Computed values

Cleavage fracture on (100) planes in InAs (No. 216) (cleaved between atomic layers 1.53 Å apart, one surface In-terminated and the other As-terminated) was studied in DFT-r2SCAN (remark: not checked against measurements), where its maximum traction under rigid separation equals 19.5 GPa and its critical opening δ$_{c}$ at peak cohesive stress equals 0.8 Å.
Within DFT-r2SCAN, cleavage fracture on (111) planes in GaP (No. 216) (cleaved between atomic layers 2.36 Å apart, one surface Ga-terminated and the other P-terminated) (remark: not checked against measurements) is found to have a maximum traction under rigid separation of 20.8 GPa and a critical opening δ$_{c}$ at peak cohesive stress of 0.6 Å.